DFT results

TiS2 [#141], strontium dopant on a titanium site, site fraction 1/8 / AM05 / largest atomic spin magnetic moment: 0.000 Bohr magnetons
(1 0 0)-oriented InMnF3 surface [#40], 8.1-Å-thick slab / r2SCAN (remark: not the ground state) / largest atomic spin magnetic moment: 4.305 Bohr magnetons